First-principles data

Crystal, Space group, Method, Net moment [μB/atom]
Ni2(Se2O7)(SeO4), Amm2, r2SCAN+U+rVV10, 0.00